HISS predicts that PbSnS2 (space group R-3m) has a calculated bandgap energy of 0.39 eV. When PbSnS2 (Pnma) is measured, the optical gap is 1.05 eV.